formula; symmetry; functional; result
trigonal Ba3Fe2TiO9; P-3m1; r2SCAN+U; "conduction-band density-of-states effective mass 6.1 mₑ; effective density of states at the conduction band edge at 300 K 3.8e+20 per cm³; energy of the next same-spin conduction band above the lowest conduction band 0.31 eV; energy offset to the CBM of the other spin channel 0.71 eV; mh* 3.0 mₑ; m*_DOS,h 1.9 mₑ"
tetragonal CaPdF4; I4/mcm; DFT-r2SCAN; "conduction-band density-of-states effective mass 3.9 mₑ; effective density of states at the conduction band edge at 300 K 1.9e+20 per cm³; energy separation between the two lowest conduction bands 0.24 eV; mh* 13 mₑ; m*_DOS,h 15 mₑ; effective density of states in the valence band at 300 K 1.4e+21 per cm³"
hexagonal BaZnOTe; P63mc; r2SCAN+rVV10; "conduction-band density-of-states effective mass 0.25 mₑ; effective density of states at the conduction band edge at 300 K 3.1e+18 per cm³; energy separation between the two lowest conduction bands 0.04 eV; mh* 0.77 mₑ; m*_DOS,h 1.6 mₑ; effective density of states in the valence band at 300 K 5e+19 per cm³"
trigonal Rb3Tl(SeO4)2; P-3m1; DFT-r2SCAN; "conduction-band density-of-states effective mass 0.60 mₑ; effective density of states at the conduction band edge at 300 K 1.2e+19 per cm³; energy separation between the two lowest conduction bands 1.35 eV; mh* 2.9 mₑ; m*_DOS,h 4.1 mₑ; effective density of states in the valence band at 300 K 2.1e+20 per cm³"